HSE06 hybrid DFT gives the Hf2TaMoSi2 (100) surface (Pmn2_1, No. 31) (5.3-Å-thick slab) an electron work function of 3.9 eV.

HISS predicts that the (001) surface of Y3Pt (Pnma) (9.7 Å film) has an electron work function of 3.3 eV.

DFT (PBEsol) predicts that the AmOCl (100) surface (P4/nmm, No. 129) (7.9-Å-thick slab) (remark: doubtful) has an electron work function of 4.1 eV.

DFT (PBEsol) predicts that the Ba4TeI4 (001) surface (C2/m, No. 12) (10.3-Å-thick slab) has an electron work function of 2.6 eV.

r2SCAN meta-GGA predicts that the Rh2NiZn3 (10-10) surface (P-3m1, No. 164) (3.6-Å-thick slab) has an electron work function of 4.6 eV.

vdW-DF2 gives the (110) surface of Ca2La3Ir2 (C2/m) (7.5 Å film) an electron work function of 2.3 eV.

DFT (PBEsol) predicts that the Fe3PtPd2 (110) surface (Pmmm, No. 47) (8.7-Å-thick slab) has an electron work function of 5.0 eV.

r2SCAN meta-GGA predicts that the (100) surface of PtIn5 (I4/mcm) (7.0 Å film) has an electron work function of 4.1 eV.